Simulation summary

hexagonal AcBa₃ (P6₃/mmc), lanthanum substituting for barium (La_Ba), 1 in 18 | r²SCAN | c lattice constant: 6.949 Å | doped-site bond distance d_avg, averaged over the 12 nearest neighbours: 4.192 Å | relative variation of the volume per atom: -2.320 %